DFT results

MgCo2S4 in Fd-3m
functional: DFT-LDA
formation energy from the elements: -0.84 eV per atom

cubic ordered Ta0.25Nb0.75 in #225, (110) slab, t_film = 7.0 Å
functional: r2SCAN meta-GGA
mean density of states in a window of roughly ±0.2 eV centred on EF: 1.293 states/eV per atom

hcp platinum in #194, (11-20) slab, t_film = 8.3 Å
functional: RPBE
remark: doubtful: it includes the strain energy of another functional's geometry
E_surf: 1.84 J/m²
experiment: Pt (Fm-3m): mean surface energy 2.28 J/m² (at the melting point)

orthorhombic SnGeSi2O8 in #35, neutral V_Si center (site 2 of 2), 24-atom supercell, referenced to the pure elements
functional: DFT (PBEsol)
defect formation energy: 13.91 eV